Simulation summary

We ran r2SCAN+rVV10 on a V_Cd[0] center in CdZn4Te4S in Imm2 (Cd-rich) and found that its unrelaxed formation energy is 3.14 eV. We ran r2SCAN on a V_Y[0] center in Y2Ir3Ge5 in Ibam (Y-rich) and found that its unrelaxed formation energy is 4.61 eV and its change of net moment is 0.0 μB.